Calculated properties

Y₄Bi₂AsS (P2/m)
functional: r2SCAN+rVV10
mean Bader charge (Y): 1.74 e
mean Bader charge (Bi): -1.69 e
mean Bader charge (As): -1.95 e
mean Bader charge (S): -1.61 e

ScCoCuAl (F-43m)
functional: r2SCAN
mean Bader charge (Sc): 1.48 e
mean Bader charge (Co): -1.23 e
mean Bader charge (Cu): -1.22 e
mean Bader charge (Al): 0.98 e

YH₃ (P-3c1)
functional: r2SCAN
mean Bader charge (Y): 1.97 e
mean Bader charge (H): -0.66 e

Zr3MnRh2 (Cmmm)
functional: r2SCAN
mean Bader charge (Zr): 1.38 e
mean Bader charge (Mn): -0.74 e
mean Bader charge (Rh): -1.71 e